Compound	Case	Functional	Remark	Isotropic ¹¹⁹Sn hyperfine coupling a [MHz]	Axial ¹¹⁹Sn hyperfine coupling b (A∥ = a + 2b) [MHz]
rutile tin dioxide	In–Ga complex (In_Sn–Ga_Sn), charge -1, spin 1/2, about Cs symmetry, nucleus: Sn with 6 O at 2.05 to 2.09 Å, 3.61 Å from the atom with the most spin	r2SCAN on HSE06 geometries	the isotropic part lacks core polarization	31.9	-0.41